Calculated properties

## ordered Zr$_{1.5}$Ti$_{0.5}$O$_{3}$Se (Pm, no. 6)
RPBE results
remark: doubtful: it includes the strain energy of another functional's geometry
ΔH$_{f}$: -2.52 eV/atom

## Sn2GeSi (Pmm2)
TPSS results
electronic DOS in a window of about ±0.2 eV centered on the Fermi energy: 0.053 states/eV per atom

## WSSe, two-dimensional structure, isotropic in-plane strain of +0.8%
PW91 results
remark: doubtful
directional harmonic mean hole mass ⟨1/m$_{h}$*⟩⁻¹: 2.849 m_0

## calcite CaCO$_{3}$, sheared by +0.75% between the [1$\bar{1}$00] and [0001] axes
DFT-PBE results
remark: doubtful
effective mass of electrons: 1.81 m_0

## TiSiO$_{4}$ (P$\bar{6}$m2, no. 187)
HSEsol results
calculated band gap: 5.77 eV

## TiTaNbCo$_{9}$ (P4mm, no. 99), -0.8% equibiaxial strain in (100)
DFT-PBE results
electronic DOS in a window of about ±0.4 eV centered on the Fermi energy: 1.179 states/eV per atom
energy relative to the unstrained structure: 1.903 meV/atom
mean in-plane normal stress in the tension-positive convention: -2.970 GPa

## ordered In$_{0.5}$Ga$_{0.5}$Se$_{0.5}$S$_{0.5}$ (P3m1, no. 156), pressurized to 2 GPa
hybrid DFT (HSE06) results
calculated band gap: 1.54 eV

## ordered PbZr$_{0.6}$Hf$_{0.4}$O$_{3}$ (R3m, no. 160)
DFT-PBE results
effective mass of electrons: 0.37 m_0

## SrCaVO$_{4}$ (I4mm, no. 107)
MACE-MPA-0 (machine-learned potential) results
volume per atom: 13.1 A^3/atom

## Cs2ReCl6 (Fm-3m)
DFT (LDA) results
K$_{0}$: 22 GPa

## PdSnSb$_{2}$ (R3m, no. 160), cell parameters taken from NiSnSb$_{2}$
DFT (LDA) results
electronic DOS in a window of about ±0.2 eV centered on the Fermi energy: 0.470 states/eV per atom
Fermi-surface average of v$_{F}$: 7.211 10⁵ m/s

## L12 Fe$_{3}$Pd, antiferromagnetic order between adjacent (111) planes
DFT-PBEsol results
electronic DOS in a window of about ±0.4 eV centered on the Fermi energy: 1.631 states/eV per atom
largest on-site spin moment: 2.118 Bohr magnetons
ΔE relative to the FM-initialized calculation: 143.5 meV per Fe atom